LiCaCoH<sub>6</sub> (No. 216) (biaxially strained by -1% in the (110) plane) was studied in PBEsol+DMFT, where its largest lasting magnetic moment of any d shell in the paramagnetic regime equals 0.000 Bohr magnetons and its largest unscreened (instantaneous) d-shell local moment equals 1.183 Bohr magnetons.
BaCa3Sn8 (R32) was studied in HSE, where its V/N equals 33.5 Å3/atom.
Within HSE12s+SOC, Mg3Ir2RhSn3 (P-62m) is found to have a V/N of 17.6 Å3/atom.
LiInO2 (I-42d) was studied in RPA@r²SCAN, where its heat of formation equals -1.88 eV atom⁻¹.
NbReSSe<sub>3</sub> (No. 156) was studied in HSE06+D3(BJ) (remark: doubtful: the cells may be in different spin or electronic states, so their differences needn't come from the stated change), where its electronic density of states near the Fermi level (within about 0.2 eV) equals 0.380 states/eV per atom.
Within DFT-LDA, AuAlS2 (R-3m) is found to have a V/N of 18.6 Å3/atom.
Zr2SnS6 (C2/m) was studied in optB88-vdW (remark: doubtful: it includes the strain energy of another functional's geometry), where its heat of formation equals -1.33 eV atom⁻¹.
Within HSE12, Ta<sub>3</sub>HfW<sub>2</sub> (No. 123) is found to have a V/N of 17.9 Å3/atom.
Mg3Zr (P4/mmm) was studied in r²SCAN (remark: doubtful), where its unscreened plasma frequency along c equals 2.949 eV.
Within HISS, Si2ZrTiO8 (Imm2) is found to have a computed E<sub>gap</sub> of 4.57 eV.
Hf<sub>2</sub>AlN<sub>3</sub> (No. 71) (in the Hf<sub>2</sub>ZrN<sub>3</sub> lattice) was studied in r²SCAN, where its lowest optical phonon frequency at Γ (imaginary shown as negative) equals -100.3 cm^-1.
Within r²SCAN+D3(BJ), In<sub>2</sub>AlGaS<sub>4</sub> (No. 8) is found to have a conduction-band effective mass of 0.29 m_0.
MgZnTl2F6 (Fm-3m) was studied in r²SCAN, where its highest Γ-point phonon frequency of the simulation cell equals 463.4 cm^-1 and its enthalpy of mixing ΔH<sub>mix</sub> from the Pm-3m end members MgTlF<sub>3</sub> and ZnTlF<sub>3</sub> equals 1.072 meV atom⁻¹.
Within HSE, Zr<sub>2</sub>ZnN (No. 63) is found to have a lowest optical phonon frequency at Γ (imaginary shown as negative) of 105.0 cm^-1.
Na6OS2 (P-3m1) was studied in GGA-PBEsol, where its conduction-band effective mass equals 0.25 m_0.
Within GGA-PBEsol, ScRhSi (No. 189) is found to have a heat of formation of -1.14 eV atom⁻¹.